Simulation summary

Ba3SrB8S16 [P222] was studied in r²SCAN, where its net spin moment equals 0.00 μB/atom.
Within r2SCAN+D4, ordered LiI0.5Br0.5 [P4/nmm] (remark: without LO-TO splitting) is found to have a highest optical phonon frequency at Γ of 297 1/cm.
HfGe [Cmcm] was studied in r²SCAN, where its volume equals 18.1 Å^3/atom.
Ni6SiTe2 [I4mm] was studied in r²SCAN, where its hyperbolic bandwidth equals 0.00 eV, its chroma in the L*a*b* color space equals 12, its CIE L* equals 80, its a* (redness/greenness) equals 0.00, its b* (yellowness/blueness) equals 12 and its smallest eigenvalue of the plasma frequency tensor equals 2.20 eV.